Calculated properties

formula, symmetry, system, functional, remark, surface energy γ [J m⁻²]
Na3As-type trisodium antimonide, -, "(0001) face, 19.1 Å film", PBE+D3, doubtful: it includes the strain energy of another functional's geometry, 0.45
PdNiSi4, "R-3m, rhombohedral", "(11-20) face, 3.9 Å film", DFT-PBEsol, -, 1.23
Ni3Cd2Sn2, "C2/m, monoclinic", "(001) face, 9.8 Å film", MACE-MPA-0 (machine-learned potential), -, 0.79
Cr2PAs, Pmn21, "(100) surface, 9.3 Å film", DFT-PBE, doubtful: it includes the strain energy of another functional's geometry, 1.79